compound, space group, system, functional, remark, result
Ni3HoB2, P6/mmm, -, MGGAC, not the ground state, DOS spin polarization near E_F -61.72 %; maximum local spin moment 3.632 μ_B
RuO4, C2/c, -, PET-OMAD-S+D3(BJ) (machine-learned potential), -, average volume per atom 14.8 Å³/atom
OsSbP, Pmn21, -, DFT (r2SCAN), -, S-wave velocity of the polycrystalline material 3.418 km/s; elastic-constant Debye temperature T_D 428.7 K
PdTa2Se6, C2/m, -, optPBE-vdW, doubtful: it includes the strain energy of another functional's geometry, formation enthalpy -0.57 eV atom⁻¹
SnHgCu2S4, I-42m, uniaxial strain ε = -3% along [100], PET-OMAD-S (machine-learned potential), -, average volume per atom 20.7 Å³/atom
Bi3Sb2Se, Immm, -, SG4, -, formation enthalpy -0.06 eV atom⁻¹
tetragonal TiSrO3, I4/mcm, "under biaxial strain of +1.5% in the (110) plane, other dimensions fixed", SevenNet-l3i5+D3(BJ) (machine-learned potential), -, "total energy per atom referenced to zero strain 6.824 meV atom⁻¹; average in-plane normal stress (+ tensile, − compressive) 5.847 GPa"
CdHgBeTe3, I4mm, at 1 GPa, BEEF-vdW, -, average volume per atom 26.3 Å³/atom
LiTaO2, P63/mmc, -, MACE-MPA-0 (machine-learned potential), -, Hill-averaged shear modulus G_H 97.43 GPa; aggregate Young's modulus Y (VRH) 245.9 GPa; C11 338.3 GPa; C12 130.0 GPa; C13 65.04 GPa; C33 356.1 GPa
VSe, P63/mmc, -, TASK, not the ground state, net magnetization 1.50 Bohr magnetons per atom
TiMo3S6Te2, P3m1, -1.6% biaxial strain in the (0001) plane, vdW-DF2, -, density of states within about 0.4 eV of the Fermi energy 0.236 states/eV per atom
inverse perovskite AlTi3N, -, -, SCAN, doubtful: it includes the strain energy of another functional's geometry, formation enthalpy -1.02 eV atom⁻¹
V2YO6, P-31m, -, PBEsol+SOC, -, maximum local spin moment 0.559 μ_B; largest orbital moment magnitude on any atom 0.011 μ_B
MgBe2BaB2O6F2, P-3, -, DD-r²SCANH, -, "calculated direct gap E_g,dir 10.24 eV"
Y3Al3In2N8, P2/m, -, hybrid DFT (HSE06), -, crystallographic density D_x 5.921 g/cm3; mean nearest-neighbour distance 2.103 Å; lattice parameter a 5.610 Å; cell length b 3.227 Å; cell length c 10.79 Å; conventional-cell β 98.36 °
Zr4C3, R-3m, -, hybrid DFT (HSE06), -, average volume per atom 14.8 Å³/atom